DFT results

[PBE] tetragonal Al3Sn [I4/mmm], (100)-oriented surface, 6.4 Å thick film: near-Fermi-level density of states (DOS, window half-width ≈ 0.2 eV) = 0.440 states/eV per atom
[WC] FeB-type titanium monosilicide, (001)-oriented surface, 10.0 Å thick film: near-Fermi-level density of states (DOS, window half-width ≈ 0.2 eV) = 0.865 states/eV per atom
[r²SCAN] Ta2Nb2C3 [R3m]: near-Fermi-level density of states (DOS, window half-width ≈ 0.2 eV) = 0.262 states/eV per atom
[rev-vdW-DF2] tin monophosphide, slab cut parallel to the (100) plane, ~12 Å thick, outermost Sn replaced by Ge (remark: doubtful): near-Fermi-level density of states (DOS, window half-width ≈ 0.2 eV) = 0.301 states/eV per atom
[revPBE] CrNi3 [I4/mmm], (100) surface, 3.5 Å film (remark: not the ground state): near-Fermi-level density of states (DOS, window half-width ≈ 0.2 eV) = 1.376 states/eV per atom, spin polarization ratio near the Fermi energy = 51.57 %, maximum atom-resolved spin moment = 3.047 μ_B
[PBEsol] NiAg3 [Pm-3m] (remark: doubtful): near-Fermi-level density of states (DOS, window half-width ≈ 0.2 eV) = 0.563 states/eV per atom
[revPBE] zinc-blende indium bismuthide (remark: doubtful): near-Fermi-level density of states (DOS, window half-width ≈ 0.2 eV) = 0.076 states/eV per atom
[PBEsol] orthorhombic SrAg2 [Imma], (110)-oriented surface, 8.0 Å thick film: near-Fermi-level density of states (DOS, window half-width ≈ 0.2 eV) = 0.484 states/eV per atom
[PBE] Ag3In, (111) film, about 10 Å thick: near-Fermi-level density of states (DOS, window half-width ≈ 0.2 eV) = 0.419 states/eV per atom
[PBE] orthorhombic TiW [Cmmm]: near-Fermi-level density of states (DOS, window half-width ≈ 0.2 eV) = 1.407 states/eV per atom, Fermi-surface average of vF = 4.013 10⁵ m/s
[rev-vdW-DF2] C49 titanium disilicide [Cmcm]: near-Fermi-level density of states (DOS, window half-width ≈ 0.2 eV) = 0.271 states/eV per atom
[WC] GaAlSb2 [Cm]: near-Fermi-level density of states (DOS, window half-width ≈ 0.2 eV) = 0.401 states/eV per atom
[PBEsol] monoclinic Pd2Ni3 [C2/m], (001)-oriented surface, 10.9 Å thick film: near-Fermi-level density of states (DOS, window half-width ≈ 0.2 eV) = 1.667 states/eV per atom, spin polarization ratio near the Fermi energy = -80.58 %, maximum atom-resolved spin moment = 0.876 μ_B
[LDA] FeSi-type chromium monosilicide: near-Fermi-level density of states (DOS, window half-width ≈ 0.2 eV) = 1.049 states/eV per atom
[PBEsol] ZrTi [P-3m1], (10-10) surface, 5.3 Å film: near-Fermi-level density of states (DOS, window half-width ≈ 0.2 eV) = 1.643 states/eV per atom
[PBE+D3(BJ)] InGaSe3 [R3m], sheet, 2 layers (remark: doubtful): near-Fermi-level density of states (DOS, window half-width ≈ 0.2 eV) = 0.081 states/eV per atom